First-principles data

triclinic BiPtO4 in P1, No. 1
functional: r2SCAN+rVV10
V/N: 12.6 Å3/atom

rhombohedral GeSi2N4 in R-3, No. 148
functional: DFT (r2SCAN)
V/N: 11.0 Å3/atom

monoclinic AlMoO3(PO4) in P21, No. 4
functional: r2SCAN+rVV10
V/N: 13.8 Å3/atom

monoclinic Na2FeIrO6 in P21/c, No. 14
functional: r2SCAN+U
V/N: 10.9 Å3/atom